First-principles data

| formula | symmetry | system | method | result |
|---|---|---|---|---|
| SrGeSe3 | C2/m | - | PET-MAD-S 1.6 (machine-learned potential) | average volume per atom 28.2 Å3/atom |
| La2Zr2O5Te2 | I4/mmm | (101) surface, 8.1 Å film | r²SCAN | conduction band minimum below the vacuum level 1.85 eV |